r2SCAN meta-GGA predicts that Ni at the coincidence interface of Rh(111) with Si-terminated 3C-SiC(111) (one solute atom per 0.75 nm², matched at 4:3 surface cells, rotated by 30°, SiC strained by 0.7% and 0.7%) (remark: not checked against measurements; an idealized interface, with no sites tried inside the SiC; the conductor would break within itself first) has a free-surface segregation energy of a solute from a substitutional site in bulk Rh to the Rh fracture surface (negative if bound) of -0.22 eV. PW6B95-D3(BJ)//ωB97X-D3(BJ) predicts that the reactant complex of the gas-phase abstraction Ir(EtCp)(CO)2 + O → Ir(cyclo[C(CH2CH2)CHCHCHCH])(CO)2 + OH (triplet multiplicity) (remark: not checked against measurements) has a relative enthalpy ΔH at 298 K (isolated reactants taken as zero) of -58.2 kJ/mol. LAK on r²SCAN geometries gives Zn2SnO4 (P4122) doped to 3.1×10²¹ cm⁻³ with Ce on the Zn sublattice (12.5% of sites) (uncharged dopants in a regular array, each next to 4 oxygen atoms, r2SCAN lattice as before doping, SOC ignored) (remark: not checked against measurements) a spectral weight retained by the unfolded band at E_F of 77 %, a site-projected band weight on Ce (Fermi surface) of 11 % and a fraction of the band on the replaced host atom prior to doping, at the Fermi surface of 3.6 %. r²SCAN+rVV10 predicts that the band of the O-H stretch of OH bonded to three La (2 modes per cell) at the reacting site before the step O-H* + SiMe3(NMe2) → O-SiMe3* + HNMe2 on hydroxylated hexagonal La2O3(0001) with 10.0 × 10¹⁴ OH per cm² (1.2 nm² surface cell) (remark: one of several forms of this termination) has an average length of the stretching bonds of 0.961 angstrom and a Cartesian harmonic force constant k coupling the two atoms along their bond of 50.1 eV/Å².